Calculated properties

Compound, Space group, Theory, Electronic mean free path ℓ at T = 300 K calculated with r²SCAN [nm]
Nb₃BN, Cmcm, "phonons alone in r2SCAN, at 300 K", 5.4